r²SCAN run on substitutional hydrogen on an oxygen site, H_O, in amorphous indium gallium zinc oxide (In:Ga:Zn = 3:2:1), q = +1, d(H–Ga) = 1.79 Å, d(H–In) = 2.02 Å, d_min(H···O) = 2.49 Å (remark: a learned potential made the glass; this method's wavenumbers just missed their lab check) finished: highest H vibrational frequency in the harmonic approximation = 1159 cm^-1, Bader charge of the hydrogen atom = -0.48 e
r2SCAN+rVV10 run on a free-standing (111) film of 5 cation layers cut from cubic P-43m ZrO2, in-plane lattice relaxed, with areas as cut, bare, held to its symmetry (remark: not checked against measurements; keeps its phase only while its symmetry is held; the k-mesh can miss a band edge) finished: electron affinity Eea of the termination with the higher vacuum energy, using the bulk conduction band edge = 3.15 eV, EA (bulk band edge, lower-vacuum-level surface) = 3.04 eV
transition-state theory on r2SCAN+rVV10 run on TiO2 (amorphous), one H2O molecule (remark: not checked against measurements; a learned potential made the glass; may hold only below about 10^1 Pa; for the intact gas, which may also react with the glass; uncertain by an order of magnitude or more; a real film may be far more permeable; in some cells the gas reacts beyond the saddle, or a lower path may be missing, or the gas only turns or shifts at the saddle) finished: lg P at 25 °C (permeability P in mol/(m·s·Pa), dilute permeant, median over 5 cells) = -41.2
transition-state theory on r2SCAN+rVV10 run on bare W(110), reaction MoCl5 → MoCl4* + Cl* at a full inhibitor layer of butanethiol (bound by BuSH → C4H9* + S* + ½ H2; 2.7 per nm²), less one molecule per cell,, 1.48 nm² cell, gas at 10 Pa (remark: not checked against measurements; an unconfirmed saddle; with estimated vibrations) finished: Arrhenius activation energy at 400 °C, relative to the adsorbed state = 0.73 eV, log10 of the prefactor of the reaction from the adsorbed state in s⁻¹ at 400 °C = 13.2, log10(k/s⁻¹) from the adsorbed state at 400 °C = 7.7, log kb (base 10, backward reaction, s⁻¹) at 400 °C = 7.1, log10 of the gross forward rate per site in s⁻¹ at 400 °C, not corrected for the reverse reaction = 4.1
PBEsol on rescaled r2SCAN geometries run on Ni-Al compound Ni2Al3 in P-3m1, bound O–vacancy pair, with the vacancy on the Ni site,, O coordinated by 4 Al, vacancy formation energy included, O from H2O releasing H2, removed Ni referenced to elemental Ni (remark: not checked against measurements) finished: energy of solution ΔE_sol (ZPE not included) = 1.20 eV, energy of solution corrected for zero-point vibrations using r2SCAN frequencies = 0.97 eV
HSE run on GaN (gallium nitride), K_Ga, overall spin moment 1 μB when the defect charge is +1, 2 μB when it is 0 (remark: the spin is unsure; may be a broken-symmetry spin state; the carrier changes its orbital on the way; such barriers missed their lab check, and real ones can be far lower) finished: Marcus barrier for hole capture in charge state 0 = 0.01 eV
harmonic transition-state theory on optB88-vdW//rev-vdW-DF2 run on the reaction Al(acac)Cl2* → Al(acac)Cl* + Cl* on Al-terminated θ-CuAl2(001), acac: acetylacetonate (remark: the same calculation in rev-vdW-DF2 missed its lab check on barriers) finished: log10 of the fraction of gas-phase collisions with the surface that lead to reaction at 300 °C = 0.0
r2SCAN-D4//ωB97X-D3(BJ) run on H atom loss from gaseous BHCl2 to form BCl2 (remark: not checked against measurements) finished: dissociation energy at 0 K = 4.21 eV
rev-vdW-DF2 run on OH-terminated α-cristobalite SiO2(101) with 4.9 single Si-OH groups per nm², band of the antisymmetric Si-O stretch of O bonded to two Si (one mode per cell) at the reacting site after the step O-H* + Si(nPr)Cl3 → O-SiCl3* + C3H8, slab model with a cell area of 1.6 nm² (remark: such values missed their lab check in r2SCAN+rVV10; the product may have lower forms) finished: wave number (harmonic) = 1080 cm^-1
r2SCAN + a Boltzmann size-effect model run on RuSb (ruthenium antimonide) in Pnma, monocrystalline with (100) top facet, current flow along [010], zero surface specularity (remark: not checked against measurements; its bulk resistivity comes from a calculation that missed its lab check) finished: 295 K resistivity of a 5 nm-thick film = 40.9 uOhm cm, 295 K resistivity of a 10 nm-thick film = 38.1 uOhm cm, 295 K resistivity of a 20 nm-thick film = 36.8 uOhm cm
r2SCAN+rVV10 on rescaled rev-vdW-DF2 geometries run on In substituting for one Nb atom at a depth of 3.3 Å in Si-terminated NbSi2(10-12) (remark: the same calculation in rev-vdW-DF2 missed its lab check on pure metals) finished: ΔE for host + InH3(g) → host with In in place of one Nb + 3/2 H2(g) + Nb(s) = 1.98 eV, E_seg (vs. equivalent site 4.1 Å deep, negative when this site is preferred) = -0.39 eV
r²SCAN run on TiSi2 (titanium silicide) in Fddd, C replacing Si at a stacking fault with (001) fault plane, R = 1/4[110], b < a < c setting finished: carbon Bader net charge at the nearest site to the fault plane = -2.61 e, shortest interatomic distance from C at the site adjacent to the fault plane (closest site) = 1.878 Å, Bader charge on C in the bulk-like region far from the fault = -1.52 e, nearest-neighbor distance of C far from the fault = 2.085 Å, relaxation volume far from the fault = -6.6 Å^3
r2SCAN+rVV10 run on polar orthorhombic (Pca21) HfO2 with Ba on 3.12% of the cation sites and compensating vacancies on 1.56% of the O sites, (111) film, -1% epitaxial strain, one Hf31BaO63 SQS supercell (remark: not checked against measurements) finished: mean strain-clamped static permittivity, electronic plus ionic = 20.6, low-frequency dielectric constant along the growth direction at constant strain = 21.5, ε∞ (mean) = 4.72, εa at fixed strain (static, long axis) = 18.6, static dielectric constant along b at fixed strain = 21.4, static relative permittivity εr along the polar c-axis at constant strain = 21.8
ωB97M-V//ωB97X-D3(BJ) run on gas-phase dissociation RuCpEt(CO)⁻ (rearranged) → RuCp(CO) + C2H5⁻ (remark: not checked against measurements) finished: dissociation energy (T = 0 K) = 3.89 eV
r2SCAN+rVV10 run on Cl-terminated (-111) surface of monoclinic HfO2 with 9.2 Cl atoms per nm², reaction Hf(PEt3)* + PEt3(g) → Hf(PEt3)2* at a top Hf atom (originally bonded to 4 O and 3 Cl), in-plane supercell area: 1.31 nm2 (remark: not checked against measurements; a state may be metastable; crowded by its periodic images; includes the strain of a crowded layer; may include a rearrangement of the surface) finished: ligand uptake energy (negative = exothermic) = -1.27 eV
scalar-relativistic MP2 run on single gas-phase pair of neutral Te and Xe atoms, most stable electronic state found, E = 0 for the dissociated atoms (remark: not checked against measurements) finished: energy relative to the separated atoms at R = 0.8 Å = 808.0 eV, energy relative to the separated atoms at R = 0.9 Å = 518.8 eV, energy relative to the separated atoms at R = 1 Å = 336.2 eV, energy relative to the separated atoms at R = 1.1 Å = 223.6 eV, energy relative to the separated atoms at R = 1.2 Å = 152.8 eV, energy relative to the separated atoms at R = 1.3 Å = 106.4 eV
r2SCAN on r2SCAN+rVV10 geometries run on amorphous SiBCN (hydrogen content 8 at.%, cell composition Si28B24N54C8H10), reaction B-N + NH3 → B-NH2 + H-N of one molecule with one B-N bond, at a representative 1.58 Å B–N bond, attacked B coordinated by 3 N, leaving N by 3 B and 1 Si at 103°, 106° and 136° to the bond (remark: the same calculation in r2SCAN+rVV10 missed its lab check on reaction energies; the glass is a bond-switching model; other bonds change too; this glass's gap and easiest reactions may be those of defects) finished: reaction energy ΔE referenced to the isolated molecule and the bare glass, negative if favorable = 0.72 eV
RPBE + transition-state theory with a kT/h prefactor run on SiO2 on strained Si0.75Ge0.25(001), lattice-matched in-plane to Si, Si dangling bond (backed by two Si and one Ge, a model of the Pb1 centre) near the interface, 1.0 Å into the Si0.75Ge0.25 from interface 1, total charge 0, reaction: Si• + HF → Si-F + H (remark: one path at one site in one model; a route with other bond changes is lower; an end point may not be fully relaxed; more than one step, with one saddle converged; the path dips below its start; not checked against measurements) finished: log10(k_forward [s⁻¹]), ZPE included, at 125 °C = -5.5, log10(k_forward [s⁻¹]), ZPE included, at 400 °C = 2.2
harmonic transition-state theory on r2SCAN+rVV10//rev-vdW-DF2 run on the reaction Ru(acac)2(CO)2* → Ru(CH3C(O)CC(CH3)O)(acac)(CO)2* + H* on Al-terminated RuAl(100), acac: acetylacetonate (remark: the same calculation in rev-vdW-DF2 missed its lab check on barriers) finished: log10 of the forward rate constant in s⁻¹ at 200 °C = 6.5, log10 of the forward rate constant in s⁻¹ at 300 °C = 7.7, log10 of the forward rate constant in s⁻¹ at 400 °C = 8.6, log10 of the fraction of gas-phase collisions with the surface that lead to reaction at 300 °C = 0.0
r²SCAN run on amorphous indium zinc oxide with an atomic In:Zn ratio of 1:2, O atom (bonded to 1 In and 3 Zn; 3.93 Å from the defect) at an O vacancy (charge 0; the missing O was bonded to 2 In and 3 Zn; nearest metals Zn at 2.0 Å, In at 2.0 Å, Zn at 2.1 Å, In at 2.2 Å and Zn at 2.5 Å) (remark: such values missed their lab check; a learned potential made the glass; it may ionize in a larger cell) finished: nuclear quadrupole coupling constant C_Q of ¹⁷O = 2.16 MHz, asymmetry parameter of the nuclear quadrupole interaction = 0.88
HSE06 ΔSCF on r2SCAN+rVV10 geometries run on p(2×2) asymmetric-dimer reconstruction of clean Si(100), surface Si atom (bonded to 2 Si, and to P of the adsorbate; 0.4 Å below the adsorbate-free surface's top heavy atom) beside reacted PCl3 (split into P (on Si) and 3 × Cl (on Si)), adsorbate coverage of 0.85 per nm² (remark: its lab check passed, but had no case like this; other products may be lower) finished: silicon 2p3/2 ionisation energy referred to the adsorbate-free surface's vacuum level after calibration against a single measured line = 104.61 eV, Si 2p3/2 relative binding energy (substrate line set to zero) = 0.31 eV
B3LYP-D4/C-PCM with no outer waters run on [MoO3(C2H4NO2)(H2O)]- in aqueous media, distorted octahedral, singlet, ligand bound by 1 amine N and 1 carboxyl O; ligand, in any protonation state: glycinate finished: harmonic wavenumber of the highest-frequency mode = 3835 cm^-1
a mean-field microkinetic model on optB88-vdW//rev-vdW-DF2 (worse than guessing on published processes) run on IrSi thermal ALD (IrH(PF3)4 → Si3H8 pulse sequence) on IrSi(011) (Si-terminated, b < a < c), doses: 10 Pa for 2 s then 100 Pa for 10 s, with 5 s purges (remark: this model missed its lab check; growth from the precursor alone may be false; saturation is unsure, as dense layers rebuild the surface; no growth of IrSi; that may be false, as this functional puts deposition too far uphill; not yet steady) finished: net growth per cycle (GPC) of Ir at 300 °C = 0.022 atoms/nm², net growth per cycle (GPC) of Si at 300 °C = 0.036 atoms/nm²
optB88-vdW//rev-vdW-DF2 run on SiH adsorbed on Si-terminated hexagonal MoSi2(10-11) (remark: the same calculation in rev-vdW-DF2 missed its lab check) finished: formation energy relative to SiH4(g) and H2(g) = -0.71 eV
r2SCAN ΔSCF run on beta-Si3N4 in P63/m, C on Si's site, charge -2, atom: N with 1 C at 1.51 Å and 2 Si at 1.71 to 1.72 Å, 1.5 Å from the defect (remark: such values missed their lab check) finished: N 1s binding energy shift with respect to the corresponding site in the pristine bulk = -1.43 eV, N 1s binding energy minus its site-averaged value in the defect-free lattice = -1.33 eV, N 1s initial-state CLS vs. the equivalent site in defect-free bulk = -1.16 eV, final-state relaxation contribution to the N 1s BE shift from the perfect-lattice value at the same site = -0.27 eV
r2SCAN+rVV10 on r2SCAN geometries run on an extra Ru atom in fluorosilicate glass (SiOF) with 7% F, charge +3, Fermi level at mid-gap, mean over cells' lowest sites (remark: not checked against measurements; the glass is a bond-switching model) finished: heat of solution relative to bulk Ru = 10.93 eV, solution energy relative to an isolated Ru atom = 4.26 eV
rev-vdW-DF2//r2SCAN+rVV10 run on (100) ScF3 at the fivefold site, reaction Sc* + 3 F* + TMEDA(g) → Sc vacancy + ScF3(TMEDA)(g) (TMEDA = tetramethylethylenediamine) at a top Sc atom (originally bonded to 5 F), in-plane supercell area: 1.62 nm2 (remark: not checked against measurements; the vacancy's form may be peculiar to r2SCAN+rVV10) finished: ΔE_overall per atom removed = 2.88 eV
r²SCAN run on Ga2O3 in C2/m, β-gallia-type structure, axes b < c < a, β = 104°, in shear on (100) along [011], other stresses relaxed finished: ΔV/V0 at shear strain γ = 21% = -0.3 %, ΔV/V0 at shear strain γ = 21.9% = -0.1 %, ΔV/V0 at shear strain γ = 22.3% = 0.0 %
RPBE//rev-vdW-DF2 run on splitting of surface-bound HI into adsorbed hydrogen and iodine atoms on Ru(0001) (remark: not checked against measurements) finished: reaction energy E_rxn, non-interacting separate adsorbates = -2.24 eV
DFT-LDA run on rutile TiO2 with 2 Bi for Ti and 1 O vacancy in 8 formula units, lowest arrangement found, stress-free, space group Cm (remark: not checked against measurements) finished: calculated bandgap = 1.95 eV
PBE0-D3(BJ) on r2SCAN+rVV10 geometries run on hydrogenated amorphous silicon carbonitride (SiCN:H) with 39% H (modelled as Si36N22C28H54), reaction Si-H + H2O → Si-OH + H2 of one molecule with one Si-H bond, at one 1.49 Å bond picked as typical, with the attacked Si bonded to 1 H, 1 N and 2 C, and the leaving H to 1 Si (remark: not checked against measurements; the glass is a bond-switching model) finished: energy of the pre-reaction complex relative to the gas-phase molecule and the bare glass = -0.64 eV
HSE06 on r2SCAN+rVV10 geometries run on a (111) superlattice of perovskite SrTiO3 and CaTiO3, 2 and 2 cation planes in turn, stress-free (remark: not checked against measurements) finished: total energy minus the combined energy of 0.5 SrTiO3 and 0.5 CaTiO3, each in the perovskite structure = 69.8 meV per formula unit